Computed values

Crystal & System & Method & Remark & Result \\
\hline
atomic N coadsorbed with Cp on Ru(0001) (Cp preadsorbed at 1.9 per nm²) & 1.59 nm² cell & rev-vdW-DF2 & - & Bader net charge Q_ads -0.90 e; adsorbate-induced work function change 0.03 eV; upper end of the adsorbate's harmonic vibrational spectrum 537 cm-1 \\
Zn on Ga's site with added H near the interface of Al2O3 on cation-terminated In0.5Ga0.5As(001) & 3.4 Å into the In0.5Ga0.5As from interface 1, the upper cation-terminated (001) face of In0.5Ga0.5As against Al2O3 & DFT (r2SCAN) & one site in one model; not checked against measurements & E_bind(H) referenced to H interstitial 7.3 Å deep in In0.5Ga0.5As, E_F at valence-band maximum of In0.5Ga0.5As, positive for binding 0.72 eV; dissociation energy to interstitial H 7.3 Å inside the In0.5Ga0.5As, Fermi level at the middle of the In0.5Ga0.5As band gap 0.72 eV; binding energy (positive if bound) relative to interstitial H 7.3 Å into the In0.5Ga0.5As, Fermi level at the CBM of In0.5Ga0.5As 0.72 eV \\
reaction RhCp(CO)2* → Rh(CO)2* + (Cp)* on Rh(111) precovered with 5.7 CO per nm² & 1.57 nm² cell & r²SCAN+rVV10//rev-vdW-DF2 & the same calculation in rev-vdW-DF2 missed its lab check on clean surfaces' barriers; DFT didn't follow the whole path; the slab's lower magnetic state isn't used & activation energy from the adsorbed reactant 0.70 eV; E_TS relative to the gas-phase reactant -3.22 eV \\
β-phase Si3N4 (0001) surface functionalized with NH2 at 6.0 groups/nm² and NH at 6.0 groups/nm² & etch step (*N)2(*NH)Si(CF3) + H2O(g) → (*N)2(*NH)Si(OH) + CHF3(g) (H2O replacing CF3), 1.50 nm² cell & HSE06-D3(BJ)//r²SCAN+rVV10 & - & theoretical gap between the highest occupied and lowest unoccupied levels of the thin slab before reaction, including surface states 4.50 eV; pre-reaction highest occupied energy level of the slab with respect to vacuum -5.23 eV; vacuum-referenced lowest unoccupied eigenvalue of the slab prior to the step -0.74 eV; theoretical gap between the highest occupied and lowest unoccupied levels of the thin slab, surface states included, after the step and loss of any gaseous product 4.39 eV; E_HOMO of the reacted slab (E_vac = 0, any gas product removed) -5.08 eV; vacuum-aligned lowest unoccupied level of the product slab, free of gaseous products -0.69 eV \\